DFT results

compound	system	functional	result
gaseous TeCl(SMe)	name: chloro(methanethiolato)tellurium	ωB97X-D3(BJ)	net atomic charge of tellurium in the Hirshfeld scheme 0.19 e; net atomic charge of chlorine in the Hirshfeld scheme -0.17 e; Hirshfeld charge on the methanethiolato ligand -0.02 e
gaseous TeCl(NH2)⁺	doublet, cation of: amidochlorotellurium	ωB97X-D3(BJ)	net atomic charge of tellurium in the Hirshfeld scheme 0.77 e; net atomic charge of chlorine in the Hirshfeld scheme 0.06 e; amido ligand charge (Hirshfeld) 0.17 e; Hirshfeld atomic spin population of tellurium 0.65; Hirshfeld atomic spin population of chlorine 0.07; Hirshfeld spin population on the NH2 ligand 0.28
gaseous TeH(NCO)⁻	doublet, anion of: hydrido(isocyanato)tellurium	ωB97X-D3(BJ)	net atomic charge of tellurium in the Hirshfeld scheme -0.25 e; net atomic charge of hydrogen in the Hirshfeld scheme -0.03 e; Hirshfeld charge on the isocyanato ligand -0.73 e; Hirshfeld atomic spin population of tellurium 0.76; Hirshfeld atomic spin population of hydrogen 0.01; Hirshfeld spin population on the isocyanato ligand 0.22
gaseous TeHF⁺	doublet, cation of: fluorohydridotellurium	ωB97X-D3(BJ)	net atomic charge of tellurium in the Hirshfeld scheme 1.00 e; net atomic charge of hydrogen in the Hirshfeld scheme 0.10 e; net atomic charge of fluorine in the Hirshfeld scheme -0.09 e; Hirshfeld atomic spin population of tellurium 0.90; Hirshfeld atomic spin population of hydrogen 0.01; Hirshfeld atomic spin population of fluorine 0.09
gaseous TeBr⁻	singlet, anion of: tellurium monobromide	ωB97X-D3(BJ)	net atomic charge of tellurium in the Hirshfeld scheme -0.64 e; net atomic charge of bromine in the Hirshfeld scheme -0.36 e
gaseous TeH(OEt)	name: ethoxohydridotellurium	ωB97X-D3(BJ)	net atomic charge of tellurium in the Hirshfeld scheme 0.17 e; Hirshfeld charge of the monatomic H ligand on the Te center 0.00 e; Hirshfeld charge on the ethoxy ligand -0.17 e
gaseous TeCl(NHMe)	name: chloro(methylamido)tellurium	ωB97X-D3(BJ)	net atomic charge of tellurium in the Hirshfeld scheme 0.25 e; net atomic charge of chlorine in the Hirshfeld scheme -0.20 e; Hirshfeld charge on the methylamido ligand -0.05 e